DFT results

Formula; Functional; Remark; Result
single Mo adatom on the Ta(110) surface whose outermost layer is one-quarter In; r²SCAN+rVV10; the added element's arrangement is assumed; "distance to the nearest Ta atom (at its lowest site) 2.50 Å; height above the clean surface's outermost atom (at its lowest site) 1.26 Å; Bader charge (at its lowest site) -0.44 e; magnitude of its Hirshfeld spin moment (at its lowest site) 0.00 μB"
a single Pt adatom on bare θ-TaN(0001), ending in Ta; rev-vdW-DF2; -; "distance to the nearest Ta atom (at the easiest hop's saddle) 2.51 Å; height above the clean surface's outermost atom (at the easiest hop's saddle) 1.97 Å; Bader charge (at the easiest hop's saddle) -0.95 e; magnitude of its Hirshfeld spin moment (at the easiest hop's saddle) 0.00 μB"